Simulation summary

Mn2Pd3Ag4Au2 (C2/m), no spin; r2SCAN+rVV10; density of states N(E) averaged over approximately E<sub>F</sub> ± 0.4 eV: 1.342 states/eV per atom
Ti<sub>7</sub>C<sub>2</sub>N<sub>5</sub> (C2/m), at 12 gigapascals; TPSS; density of states N(E) averaged over approximately E<sub>F</sub> ± 0.4 eV: 0.357 states/eV per atom
Ca<sub>2</sub>Sc<sub>3</sub>Se<sub>6</sub> (C2/m); r²SCAN; density of states N(E) averaged over approximately E<sub>F</sub> ± 0.4 eV: 0.359 states/eV per atom; Hill shear modulus: 37.94 GPa; polycrystalline Young's modulus (Hill): 92.76 GPa; ν<sub>H</sub>: 0.222; v<sub>L</sub> (polycrystal): 4.993 km s⁻¹; isotropic aggregate V<sub>S</sub>: 2.984 km s⁻¹
In<sub>3</sub>AsSb<sub>2</sub> (P-3m1), under uniaxial strain of +1.6% in the [0001] direction, other dimensions fixed; HSE06; density of states N(E) averaged over approximately E<sub>F</sub> ± 0.4 eV: 0.435 states/eV per atom
Zr5Se6Te4 (P-3m1); rVV10; density of states N(E) averaged over approximately E<sub>F</sub> ± 0.4 eV: 0.298 states/eV per atom; Hill shear modulus: 20.05 GPa; polycrystalline Young's modulus (Hill): 49.79 GPa; second-order elastic constant C<sub>11</sub>: 85.74 GPa; second-order elastic constant C<sub>12</sub>: 19.67 GPa; second-order elastic constant C<sub>13</sub>: 13.02 GPa
Ag3BiO4 (P1); HSE06; density of states N(E) averaged over approximately E<sub>F</sub> ± 0.4 eV: 0.299 states/eV per atom
IrGe<sub>4</sub> (P3<sub>1</sub>21); r²SCAN; density of states N(E) averaged over approximately E<sub>F</sub> ± 0.4 eV: 0.206 states/eV per atom
CoIrAl (F-43m), ↑↑↓; PBEsol+SOC; density of states N(E) averaged over approximately E<sub>F</sub> ± 0.4 eV: 1.091 states/eV per atom; max. atomic spin moment m<sub>s</sub>: 1.664 Bohr magnetons; maximum absolute local orbital moment: 0.134 Bohr magnetons; total energy relative to the calculation initialised with parallel magnetic moments: 126.2 meV per Co atom
IrPdNi₄Ge₄Si₂ (#107); r2SCAN+rVV10+SOC; density of states N(E) averaged over approximately E<sub>F</sub> ± 0.4 eV: 0.454 states/eV per atom
PbGe<sub>6</sub>S<sub>2</sub>Se<sub>5</sub> (C2/m); vdW-DF2; density of states N(E) averaged over approximately E<sub>F</sub> ± 0.4 eV: 0.033 states/eV per atom
PdSb (Cmcm); LDA; density of states N(E) averaged over approximately E<sub>F</sub> ± 0.4 eV: 0.463 states/eV per atom
Nb<sub>2</sub>WReS<sub>8</sub> (Pmm2); rVV10; density of states N(E) averaged over approximately E<sub>F</sub> ± 0.4 eV: 0.506 states/eV per atom; Hill shear modulus: 30.60 GPa; polycrystalline Young's modulus (Hill): 77.62 GPa; ν<sub>H</sub>: 0.268
In2Rh (I4/mcm); r²SCAN; density of states N(E) averaged over approximately E<sub>F</sub> ± 0.4 eV: 0.474 states/eV per atom
Re<sub>3</sub>Si<sub>2</sub>Te<sub>6</sub> (P-31c); PBEsol; density of states N(E) averaged over approximately E<sub>F</sub> ± 0.4 eV: 0.595 states/eV per atom
Fe<sub>2</sub>NiB (I-4); r²SCAN; density of states N(E) averaged over approximately E<sub>F</sub> ± 0.4 eV: 0.641 states/eV per atom; spin polarisation of the electronic states near the Fermi level: -50.28 %; max. atomic spin moment m<sub>s</sub>: 2.751 Bohr magnetons
CoNiSi2 (Pmn21), +5.4% shear strain between [010] and [001]; AM05; density of states N(E) averaged over approximately E<sub>F</sub> ± 0.4 eV: 0.429 states/eV per atom
TaW<sub>3</sub>S<sub>5</sub>Se<sub>3</sub> (Cm), under biaxial strain of +2% in the (100) plane; GFN1-xTB (tight binding); density of states N(E) averaged over approximately E<sub>F</sub> ± 0.4 eV: 0.416 states/eV per atom
W<sub>3</sub>VS<sub>6</sub>Se<sub>2</sub> (P3m1), at 4 gigapascals; r2SCAN+D3(BJ); density of states N(E) averaged over approximately E<sub>F</sub> ± 0.4 eV: 0.093 states/eV per atom; spin polarisation of the electronic states near the Fermi level: -49.07 %; max. atomic spin moment m<sub>s</sub>: 0.821 Bohr magnetons
Ni<sub>6</sub>Pd<sub>2</sub>Sn<sub>3</sub>Sb (Pmm2), under uniaxial strain of +1% in the [001] direction, other dimensions fixed; optB88-vdW; density of states N(E) averaged over approximately E<sub>F</sub> ± 0.4 eV: 0.667 states/eV per atom
ZrAu2 (Cmmm); PBEsol; density of states N(E) averaged over approximately E<sub>F</sub> ± 0.4 eV: 0.579 states/eV per atom
Ti3ZrC3 (Cmcm), on the lattice of Ti3VC3; HISS; density of states N(E) averaged over approximately E<sub>F</sub> ± 0.4 eV: 0.268 states/eV per atom
Mo<sub>6</sub>MnFeAl<sub>4</sub>C<sub>4</sub> (Cm), +0.8% axial strain in the [010] direction; r²SCAN; density of states N(E) averaged over approximately E<sub>F</sub> ± 0.4 eV: 0.456 states/eV per atom; spin polarisation of the electronic states near the Fermi level: -17.20 %; max. atomic spin moment m<sub>s</sub>: 2.246 Bohr magnetons
NbMo<sub>3</sub>S<sub>7</sub>Se (Cm); GFN1-xTB (tight binding); density of states N(E) averaged over approximately E<sub>F</sub> ± 0.4 eV: 0.405 states/eV per atom
Hf4S5Te3 (P3m1); r2SCAN+D3(BJ); density of states N(E) averaged over approximately E<sub>F</sub> ± 0.4 eV: 0.234 states/eV per atom